Calculations on Cu on Ga's site in zinc-blende GaP (space group F-43m) (charge 0, spin 1, about C3v symmetry, nucleus: P with 1 Cu at 2.31 Å and 3 Ga at 2.34 to 2.37 Å, 2.31 Å from the atom with the most spin, mean of 3 alike) with HSE06 (remark: sensitive to the k-mesh; the isotropic part lacks core polarization) yield an isotropic ³¹P hyperfine coupling a of 95.3 MHz and an axial ³¹P hyperfine coupling b (A∥ = a + 2b) of 43.8 MHz.

Calculations on the reaction Si-O + HCl → Si-Cl + H-O of one molecule with one Si-O bond in a-SiOₓ (x = 1.5, Si₄₄O₆₆ model) (on average for 2 bonds taken as representative) with rev-vdW-DF2 on r2SCAN+rVV10 geometries (remark: the same calculation in r2SCAN+rVV10 missed its lab check on reaction energies; the glass is a bond-switching model; at some sites the attacked bond doesn't fully break) yield a reaction energy (from the free gas and the empty glass, negative if favourable) of 0.94 eV.

Calculations on intergranular diffusion of Ti in fcc Rh along the (321)[1̄11] symmetric tilt CSL boundary (Σ7) with r2SCAN (remark: this method missed its lab check) yield an energy of the substitutional Ti above the most stable state of Ti there of 0.00 eV, an energy of the pair of substitutional Ti and a vacancy on Rh sites above the most stable state of Ti there of 0.99 eV and an energy of the Ti interstitial or interstitialcy above the most stable state of Ti there of 1.58 eV.

Calculations on Br replacing O in Y₃Al₅O₁₂ garnet with G0W0 from r2SCAN + r2SCAN relaxation energies (remark: the host's gap may be too narrow; the carriers probably lie mostly on the host's atoms; not converged with the cell's size; not checked against measurements) yield a transition level above valence band (+2/+1) of 0.79 eV.

Calculations on the reaction [Al(H₂O)₆]³⁺ + C₉H₆NO⁻ ⇌ [Al(C₉H₆NO)(H₂O)₄]²⁺ + 2 H₂O in aqueous solution (ligand, in any protonation state: 8-hydroxyquinolinate) with DLPNO-CCSD(T)/CBS//B3LYP-D4 plus ωB97M-V/SMD solvation with no outer waters (remark: the same calculation in ωB97M-V/SMD missed its lab check; the method's mean absolute error on like measurements is 9.5 log units) yield a log10 of the binding constant at 25 °C of 24.5.

With DD-r2SCAN, we obtain for Zn replacing Si in 4H-SiC (at the h site of Si, total magnetic moment 1 μ_B for q = -1 and 0 μ_B for q = -2) (remark: such values missed their lab check) a relaxation energy (charge -1, from the geometry of charge -2) of 0.35 eV, a Huang Rhys factor (charge -1, from the geometry of charge -2) of 6.6, an effective phonon energy (charge -1, along the -1/-2 configuration coordinate) of 45 meV, a relaxation energy (charge -2, from the geometry of charge -1) of 0.43 eV, a Huang Rhys factor (charge -2, from the geometry of charge -1) of 7.2 and an effective phonon energy (charge -2, along the -1/-2 configuration coordinate) of 53 meV.

With optB88-vdW on rev-vdW-DF2 geometries, we obtain for an ordered monolayer of the carboxylic acid C9H18O2 (R-COOH → RCOO* + H*, R = octyl, H* on a surface anion) on bare β-Ga₂O₃(010) (4.37 molecules/nm², 3 per cell) (remark: this kind of calculation missed its lab check; such changes were mostly too negative) a change in work function on coating (the step in the vacuum level, with no band bending) of -1.93 eV.

With rev-vdW-DF2, we obtain for PFO on Pt(111) a shortest bond from adsorbate O to surface Pt of 2.23 Å, a shortest bond from adsorbate P to surface Pt of 2.24 Å, a O-P bond length within the adsorbate of 1.53 Å and a P-F bond length within the adsorbate of 1.58 Å.

Calculations on an isolated Co adatom on Cu(100) covered with 0.25 ML of Cl with r2SCAN+rVV10 (remark: not checked against measurements; the added element's arrangement is assumed) yield a hopping diffusion barrier in the easiest direction of 0.331 eV.

With r2SCAN, we obtain for As on B's site next to C on As's site in cubic BAs (space group F-43m) (charge -1, C3v symmetry, local vibrational mode: the highest of 4, 2-fold degenerate) (remark: the cell may be too small; may depend on the cell's size and k-points) a harmonic wavenumber of 845 cm-1 and a harmonic wavenumber (¹³C in place of ¹²C at the defect's C) of 826 cm-1.

With r2SCAN+rVV10, we obtain for perovskite SrZrO3 with 1 Bi for Sr and 1 K for Sr in 8 formula units (lowest arrangement found, stress-free, space group P1) (remark: not checked against measurements; functionals give different space groups) a mean bond length of Zr of 2.097 Å, a shortest bond of Zr of 2.031 Å, an effective coordination number of Zr of 6, a largest displacement of Zr from its ideal site of 0.12 Å and a largest displacement of O from its ideal site of 0.56 Å.

Calculations on an In atom (bonded to 6 O; 3.82 Å from the defect) at an O vacancy holding two H (charge +2; as one H on metal and a hydroxyl; the missing O was bonded to 2 In and 2 Ga; nearest metals Ga at 1.8 Å, Ga at 1.9 Å, In at 2.7 Å, In at 3.2 Å and Ga at 3.5 Å) in a-In-Ga-O (cation ratio In:Ga = 2:1) with r2SCAN (remark: such values missed their lab check, which had only other elements; a learned potential made the glass; includes a lasting rearrangement of the glass; the sign means little, as η is near 1) yield a quadrupole coupling C_Q of ¹¹⁵In of -150 MHz and a field-gradient asymmetry η of 0.96.

Calculations on an O atom (of a hydroxyl; neighbours In at 2.13 Å (which has 6 O), In at 2.24 Å (6 O); H at 0.975 Å; 0.98 Å from the defect) at interstitial H (charge +1; as a hydroxyl; nearest metals In at 2.6 Å, In at 2.6 Å, In at 2.8 Å, Zn at 2.9 Å and Zn at 3.1 Å) in a-In-Zn-O (cation ratio In:Zn = 1:1) with LAK ΔSCF on r2SCAN geometries (remark: a learned potential made the glass; without the cell's charged background, about 0.2 eV higher per unit of positive charge) yield a core-level O 1s binding-energy shift (relative to its element's mean in the defect-free film) of 1.66 eV.

Calculations on the band of the symmetric Co-Cl stretch of Cl bonded to three Co (mixed with the motion of the slab's own bonds; one mode per cell) at the reacting site after the step MoOCl4 → MoOCl3* + Cl* on clean Co(0001) (0.8 nm² supercell) with PBEsol (remark: the product may have lower forms) yield a mean length of the stretching bonds of 2.276 Å.

With HSE06, we obtain for substitutional defect Mn_Pt in an unsupported 1T-PtSe₂ sheet one monolayer thick (remark: may be a broken-symmetry spin state; such sites, shapes and spins missed their lab check) a net spin moment (charge +1) of 2 μB.

Calculations on the band of the bend of CH bonded to two C and Hf (mixed with the C-C stretch of CH bonded to two C and Hf; the 2nd highest in wavenumber of 5 such; 4 modes per cell) at the reacting site after the step O-H* + Hf(MeCp)2Me(OMe) → O-Hf(MeCp)2(OMe)* + CH4 on hydroxylated α-cristobalite SiO₂(101) (single silanols, 4.9 OH/nm²) (1.6 nm² supercell) with r2SCAN+rVV10 (remark: such values missed their lab check in r2SCAN+rVV10; the product may have lower forms) yield a harmonic wavenumber of the band's lowest mode of 1057 cm-1, a harmonic wavenumber of the band's highest mode of 1098 cm-1, a harmonic wavenumber (as seen by a field normal to the surface) of 1060 cm-1 and a harmonic wavenumber (as seen by a field parallel to the surface) of 1070 cm-1.

With HSE06, we obtain for fluorine interstitial (F_i) in amorphous Ga-Zn oxide with Ga:Zn = 1:1 (Fermi energy at E_C, chemical potential set by ½F₂) (remark: a learned potential made the glass; not checked against measurements) a standard deviation over sites of the formation energy (charge -1) of 0.31 eV.

Calculations on an O atom (neighbours Ga at 1.84 Å (which has 4 O), Ga at 1.89 Å (4 O), Ga at 1.95 Å (5 O); 2.39 Å from the defect) at an O vacancy holding one H (charge +1; as H on metal; the missing O was bonded to 4 Ga; nearest metals Ga at 1.9 Å, Ga at 2.2 Å, Ga at 2.3 Å, Ga at 2.5 Å and Ga at 3.3 Å) in a-In-Ga-O (cation ratio In:Ga = 1:5) with r2SCAN (remark: not checked against measurements; a learned potential made the glass; without the cell's charged background, about 0.2 eV higher per unit of positive charge; with the core hole its sign may differ) yield an initial-state O 1s binding-energy shift (relative to its element's mean in the defect-free film) of 0.54 eV and an initial-state O 1s binding-energy shift (relative to the same atom without the defect) of 0.68 eV.

Calculations on an In atom (bonded to 6 O; to 5 O without the defect; 3.24 Å from the defect) at interstitial H (charge -1; as a hydroxyl; nearest metals Zn at 2.4 Å, In at 2.6 Å, In at 2.7 Å, Zn at 2.8 Å and In at 2.9 Å) in a-In-Zn-O (cation ratio In:Zn = 2:1) with r2SCAN (remark: such values missed their lab check, which had only other elements; a learned potential made the glass; it may ionize in a larger cell; metals trap two of the electrons, and in HSE06 such forms are almost never as stable as charge +1; includes a lasting rearrangement of the glass) yield a quadrupole coupling C_Q of ¹¹⁵In of 285 MHz and a field-gradient asymmetry η of 0.46.

Calculations on a missing Al atom neighboring an interstitial O atom in Al₃Li (space group Pm3̄m) with LAK + defect scattering theory (remark: not checked against measurements) yield a residual resistivity in the dilute limit of 13.0 μΩ cm per at.%.

With r2SCAN-D4//ωB97X-D3(BJ), we obtain for the gas-phase dissociation YEt2(OH) → YEt2 + OH (remark: not checked against measurements) a bond dissociation energy at 0 K of 5.38 eV.

With HSE06 ΔSCF, we obtain for an O atom (bonded to 1 Hf at 1.92 Å and 1 Zr at 1.97 Å with an angle of 118°; 2.6 Å from the defect's centre; 0.4 Å into the orthorhombic Hf0.5Zr0.5O2 from the interface) at an O vacancy (charge -2; 3.0 Å into the orthorhombic Hf0.5Zr0.5O2 from the interface) in a stack of orthorhombic-phase (100) Hf₀.₅Zr₀.₅O₂ on top of a-SiO₂ (remark: atoms' shifts narrowly missed their lab check; one small model of the interface; the alloy is an ordered stand-in) a core-level O 1s binding-energy shift (relative to the same atom without the defect) of -0.86 eV.

Calculations on the vapor-phase ligand metathesis of SiBr₄ with In(CH₃)₃ giving SiBr₃CH₃ and In(CH₃)₂Br with transition-state theory with Eckart tunneling on PBE0-D3(BJ)//ωB97X-D3(BJ) (remark: not checked against measurements) yield a log10 of the rate constant in cm³ molecule⁻¹ s⁻¹ (100 °C, high-pressure limit) of -28.5, a log10 of the rate constant in cm³ molecule⁻¹ s⁻¹ (200 °C, high-pressure limit) of -25.8, a log10 of the rate constant in cm³ molecule⁻¹ s⁻¹ (300 °C, high-pressure limit) of -24.0 and a log10 of the rate constant in cm³ molecule⁻¹ s⁻¹ (400 °C, high-pressure limit) of -22.7.

With PBEsol ΔSCF on r2SCAN+rVV10 geometries, we obtain for a C atom (in C2H5Zn; bonded to 3 H and C) of the adsorbed product of the step O-H* + ZnEt2 → O-ZnEt* + C2H6 on OH-terminated amorphous HfO₂ (6.7 OH nm⁻²) (coverage = 0.84/nm2) (remark: its lab check passed, but had no case like this; one small patch, and a learned potential made the glass; the product may have lower forms) a core-level C 1s binding energy (from the vacuum level of the adsorbate-free surface, calibrated to one measured line) of 288.99 eV.